Computed values

With rev-vdW-DF2, we obtain for CH3CH2I adsorbed on Rh(111) with an I precoverage of 5.0 nm⁻² (periodic surface cell of 1.01 square nanometres) a Bader charge on the adsorbate (net) of 0.14 e, an adsorption-induced work function change of -0.54 eV and an ω_max of the adsorbate (harmonic) of 3064 cm-1.

With PBE0-D3(BJ)/SMD//B3LYP-D4 with no outer waters and a literature proton hydration energy, we obtain for the aqueous reaction [GeCl(H2O)2]+ + H2O ⇄ [GeCl(OH)(H2O)2] + H+ (remark: the same calculation in ωB97M-V/SMD missed its lab check; the method's mean absolute error on like measurements is 4.1 log units) a pKa (25 °C) of -1.8.

With HSE06 on r2SCAN geometries, we obtain for an O atom (bonded to 1 In, 1 Ga and 2 Zn; to 1 In and 2 Zn without the defect; 2.49 Å from the defect) at an O vacancy with one H 4.8 Å away (charge -1; as H on metal; the missing O was bonded to 1 In and 2 Zn; the metals nearest to the vacant site are In at 1.4 Å, Zn at 2.0 Å, Zn at 2.5 Å, Zn at 3.1 Å and Zn at 3.3 Å) in amorphous oxide with a metal composition of In:Ga:Zn = 1:1:2 (remark: such values missed their lab check; a learned potential made the glass; metals trap two of the electrons, and in HSE06 such forms are almost never as stable as charge +1) a C_Q(¹⁷O) of -1.64 MHz.

Calculations on F on O's site next to Mg on Zr's site in monoclinic ZrO2 (P21/c) (charge 0, spin 1/2, on the O site with 3 Zr at a mean 2.09 Å, about C1 symmetry, nucleus: Zr with 7 O at 2.03 to 2.26 Å, 2.2 Å from the atom with the most spin) with DD-PBE0 on HSE06 geometries (remark: this charge is never the stable one) yield a ⁹¹Zr quadrupole coupling constant C_Q of 14.7 MHz and a N↑ − N↓ in the atom's Voronoi cell of -0.012 electrons.

Calculations on Si on Te's site in ZnTe (F-43m) (charge -2, no free-carrier scattering) with r2SCAN + T-matrix and Boltzmann transport (remark: this method missed its lab check on dopants that give free carriers; the defect's scattering is probably a little low; the change in the bonds probably reaches beyond the atoms calculated) yield a defect density required to reduce the lattice thermal conductivity by 10% at room temperature of 3.2e+19 cm^-3 and a defect density required to reduce the lattice thermal conductivity by 50% at room temperature of 4.6e+20 cm^-3.

With r2SCAN+rVV10 on rev-vdW-DF2 geometries, we obtain for an ordered monolayer of the aminosilane C10H12F5NSi (O-H* + R-SiMe2(NMe2) → O-SiMe2R* + HNMe2, R = pentafluorophenyl) on silanol-terminated alpha-quartz SiO2(0001) (9.7 OH nm⁻², all geminal) (3.25 molecules/nm², 2 per cell) (remark: not checked against measurements; includes a rearrangement of the surface) a monolayer formation energy per molecule from the uncoated substrate and the vapor (negative values favorable) of -0.36 eV.

Calculations on Pd diffusion via vacancies in Ni2Al3 (P-3m1, No. 164) (Al-substitutional, in a pair with V_Al, rich limits at Δμ_i = 0 or zero vacancy formation energy, whichever is reached first, without other compounds) with RPBE on r2SCAN geometries (remark: the same calculation in r2SCAN missed its lab check; diffusion in real samples may be far faster) yield a diffusion activation energy at the equilibrium vacancy concentration under Ni-rich conditions of 2.57 eV and a diffusion activation energy at the equilibrium vacancy concentration under Al-rich conditions of 3.57 eV.

Calculations on a loss peak (mostly the umbrella of CH3 bonded to Al) in the infrared difference spectrum (after less before, reacting groups only, field normal to the surface, 20 cm-1 line width) of the step O-H* + O-AlMe2* → (O)2AlMe* + CH4 (earlier: AlMe3 monomer binds at O-H and loses Me as CH4) on amorphous InGaZnO4 with 6.9 OH/nm² (slab model with a cell area of 1.2 nm²) with r2SCAN+rVV10 (remark: not checked against measurements; one small patch, and a learned potential made the glass; noisy force constants; the product may have lower forms) yield a loss of infrared intensity per cell, expressed as that of a single line of equal height of 9.7 km/mol.